First-principles data

Within r2SCAN+rVV10, Cs2CaI4 (space group I4/mmm) (anion: I) is found to have a reaction energy for hydrolysis to HI of 0.35 eV per H₂O.